ordered PbS0.6Se0.4 (space group No. 12), S_{i}^0 center, relative to the pure elements, supercell of 30 atoms / PBEsol / defect formation enthalpy ΔHf 1.28 eV
γ-In2Se3 (space group No. 169), Cu_{i}^0 center, 30-atom supercell, Se-rich conditions / PBEsol (remark: doubtful) / defect formation enthalpy ΔHf 0.50 eV
AuCu2Sn3 (space group No. 2), N_{i}^0 center, relative to the pure elements, supercell of 24 atoms / PBEsol / defect formation enthalpy ΔHf 2.26 eV
moncheite (PtTe2), V_{Te}^0 center, 27-atom supercell, Te-rich conditions / PBEsol (remark: doubtful) / defect formation enthalpy ΔHf 2.04 eV